formula	symmetry	case	functional	remark	result
α-aluminum(III) oxide	R-3c	tantalum incorporated on the aluminum sublattice, charge 0, spin 1, about C3 symmetry, nucleus: O with 3 Al at 1.81 to 1.97 Å and 1 Ta at 2.05 Å, 2.05 Å from the atom with the most spin, mean of 3 alike	HSE06	-	a_iso(¹⁷O) 1.86 MHz; ¹⁷O dipolar hyperfine coupling T (A∥ = a_iso + 2T) 2.37 MHz; eQV_zz/h at the ¹⁷O nucleus 1.91 MHz; quadrupole asymmetry parameter 0.77; atomic spin population (Voronoi partitioning) 0.099 electrons; atomic p spin population ρ_p (PAW sphere) 0.021 electrons
dinickel silicide	Pnma	random substitution of silicon by nickel, 6.2 per 100 lattice sites, or 19% of the Si sites, begun with parallel moments, atoms at rest, averaged over directions	LDA + Kubo-Greenwood on PBEsol geometries	-	spin-resolved residual resistivity for spin aligned with the starting magnetization 160 μΩ cm; spin-down residual resistivity (spin antiparallel to the initial moments) 160 μΩ cm
oxygen-vacancy–nitrogen complex near the interface of m-HfO2(001) grown on a-SiO2	-	1.5 Å into the monoclinic HfO2 from interface 1	HSE06	one site in one model	total spin magnetic moment (q = 0) 1 μB; shortest interatomic distance from the N atom to a bonded neighbour, Hf, charge state 0 2.122 Å; intrinsic atomic orbital charge, N atom, q = 0 -0.70 e; maximum Hirshfeld spin moment on a single atom (N), charge state 0 0.76 μB
F-43m AlAs with [C_Al] = 1.4×10²¹ cm⁻³ (6.25% of Al sites)	-	periodic array of neutral dopants, at the undoped r2SCAN lattice, no spin-orbit coupling	TASK on r²SCAN geometries	not checked against measurements	mean energy of the majority-spin C p level in the conduction band (above the valence band edge) 3.02 eV; bottom of the majority-spin C p level in the conduction band (above the valence band edge) 2.70 eV; top of the majority-spin C p level in the conduction band (above the valence band edge) 3.23 eV; filling of the majority-spin C p level in the conduction band 0.0 %; share on C of the majority-spin C p level in the conduction band 29 %
amorphous-phase As2Se3	-	reaction As-As + HCl → As-Cl + H-As of one molecule with one As-As bond, at one 2.53 Å bond picked for a low product, with the attacked As bonded to 2 Se and 1 As, and the leaving As to 1 Se and 2 As at angles of 85° and 95° to the bond	PBE0-D3(BJ) on r²SCAN+rVV10 geometries	a learned potential made the glass	calculated band gap at Γ of the host cell before the molecule is added 2.72 eV; calculated zone-center band gap of the supercell with the intact molecule next to the reaction site 2.69 eV; calculated HOMO–LUMO gap of the transition-state cell at Γ 2.21 eV; calculated supercell band gap at Γ in the product state 2.69 eV
the aqueous cleavage of the Si-N bond of Si(OPO(OH)2)(OH)2-NHSiH3 (a cluster model of nitride in phosphoric acid) by F⁻ with NH4⁺	-	3 further explicit waters, etchant at 1 mol/L, its parts already together, associative path	LC-ωPBE-D3(BJ)/SMD//B3LYP-D4	this method missed its lab check	reactant-complex free energy at 25 °C, referenced to the free reactants -28.0 kJ mol⁻¹; ΔG_TS1 relative to the sum of the isolated reactants (Si–F bond making, T = 25 °C) 10.5 kJ mol⁻¹; ΔG of the adduct intermediate with respect to the separate reactants at 25 °C -46.3 kJ mol⁻¹; ΔG of TS2 vs. separated reactants (Si–N cleavage, 25 °C) -33.8 kJ mol⁻¹; product-complex free energy at 25 °C, referenced to the free reactants -53.2 kJ mol⁻¹
gaseous WOF4(NHMe2)	-	name: (dimethylamine)tetrafluorooxotungsten	binary-encounter-Bethe (BEB) theory on G0W0 levels//ωB97X-D3(BJ)	not checked against measurements	peak electron-impact TICS 18.1 Å²; incident electron energy at maximum ionization cross section 98 eV
perovskite superlattice with SrTiO3 and BaZrO3 layered parallel to the (111) plane	-	2 and 2 cation planes in turn, stress-free, space group P1, pseudocubic axes a ≤ b ≤ c, single domain at 0 K and fixed strain	LDA	the same calculation in r2SCAN+rVV10 missed its lab check; functionals disagree on how polar it is; the cell is polar, so this may be a frozen ferroelectric's response; omits the quantum motion that keeps real SrTiO3 non-polar	static relative permittivity ε_r (lowest principal value) 95.5; principal static dielectric constant ε_2 (ε_1 ≤ ε_2 ≤ ε_3) 160; max. principal static k-value 254
amorphous GaZnO_x (Ga/Zn = 1/1)	-	O atom (bonded to 2 Ga and 2 Zn; 3.03 Å from the defect) at an O vacancy (charge +2; the missing O was bonded to 1 Ga and 2 Zn; nearest metals Zn at 2.5 Å, Zn at 2.5 Å, Ga at 2.8 Å, Ga at 3.1 Å and Ga at 3.4 Å)	r²SCAN	such values missed their lab check; a learned potential made the glass; includes a lasting rearrangement of the glass	¹⁷O C_Q 3.34 MHz; η (EFG) 0.86
alpha-quartz silicon(IV) oxide	-	complex formed by carbon incorporated on the oxygen sublattice and an interstitial potassium atom, in its lowest form at each charge	HSE06	not checked against measurements	change in charged-state formation energy at E_F = VBM, q = -1, hydrostatic ΔV/V = -1.5% 85 meV; change in charged-state formation energy at E_F = VBM, q = -1, hydrostatic ΔV/V = +1.5% -73 meV; E_form(ε_biax = -2%) − E_form(ε_biax = 0), (001) plane, q = -1, E_F = E_V 250 meV; E_form(ε_biax = +2%) − E_form(ε_biax = 0), (001) plane, q = -1, E_F = E_V -194 meV; ΔE_form (-1% strain, uniaxial stress ∥ [100], q = -1, E_F at VBM, most stable orientation) 25 meV; ΔE_form (+1% strain, uniaxial stress ∥ [100], q = -1, E_F at VBM, most stable orientation) -81 meV
amorphous InGaO_x (In/Ga = 2/1)	-	In atom (bonded to 5 O; 3.72 Å from the defect) at an O vacancy (charge +2; the missing O was bonded to 1 In and 2 Ga; nearest metals Ga at 2.1 Å, Ga at 2.2 Å, In at 2.3 Å, Ga at 3.2 Å and In at 3.5 Å)	r²SCAN	such values missed their lab check, which had only other elements; a learned potential made the glass	QCC C_Q for In-115 -218 MHz; η (EFG) 0.57
moly disilicide	I4/mmm	substrate-free layer, 2.94 nm thick, parallel to the (110) plane, 13 atomic layers, with 5.6 H atoms/nm² adsorbed in an ordered layer on the top face	PBEsol on rescaled r²SCAN geometries	not checked against measurements	adsorption energy per H atom relative to ½ H2 (negative = bound, no ZPE) -0.37 eV
germanium vacancy close to the interface between SiO2 and Si0.5Ge0.5(001) strained to the Si lattice constant	-	6.4 Å into the Si0.5Ge0.5 from interface 1, at a site bonded to 2 Ge + 2 Si	HSE06	one site in one model; one charge is only metastable; a nearby site is lower; a lower state of another sort isn't counted; this method missed its lab check	E(+1/0) − E_V, with E_V of Si0.5Ge0.5 -0.37 eV; depth of the (+1/0) level below the Si0.5Ge0.5 conduction band minimum 1.11 eV; E_t − E_v (+1/0), a-SiO2 3.60 eV; trap level (+1/0) below E_C of a-SiO2 3.87 eV; E(-2/-3) − E_V, with E_V of Si0.5Ge0.5 0.97 eV; depth of the (-2/-3) level below the Si0.5Ge0.5 conduction band minimum -0.23 eV
O-site N with added F close to the a-Al2O3/a-InGaZnO4 interface	-	0.2 Å into the amorphous InGaZnO4 from interface 1	HISS	one site in one model; includes a wider rearrangement of the stack; an unsure charge correction; its depth differs with its charge; not checked against measurements	dissociation energy for release of a free F atom, defect charge q = +6 in both initial and final states 5.33 eV; binding energy E_b referenced to an isolated F atom, positive for a bound state, for the Fermi level at the valence band maximum of amorphous InGaZnO4 3.47 eV
the reaction (CH3)2NNH2* → CH3N(CH2)NH2* + H* on Ru(0001) precovered with 4.9 C2H5 per nm²	-	1.02 nm² cell	harmonic transition-state theory on RPBE//rev-vdW-DF2	the layer has a lower arrangement that the search missed; the search may have missed a lower arrangement of the layer; may be too fast, as any rise to the separated fragments isn't counted; the reactant is unbound in this method, so this means little	decadic logarithm of the forward rate coefficient in s⁻¹ at 200 °C 2.1; decadic logarithm of the forward rate coefficient in s⁻¹ at 300 °C 3.9; decadic logarithm of the forward rate coefficient in s⁻¹ at 400 °C 5.2
neutral complex [Te(C6H6O7)(OH)2(H2O)] in water	-	distorted octahedral, singlet, ligand bound by 1 alcohol O and 2 carboxyl O, protonated at carboxyl O ×2; ligand, in any protonation state: citrate	ωB97M-V/SMD//B3LYP-D4 with no outer waters	-	energy of the highest occupied molecular orbital -10.252 eV; E_LUMO (possibly a diffuse state) 0.515 eV; implicit solvation energy -173.5 kJ mol⁻¹; magnitude of the dipole moment 14.64 D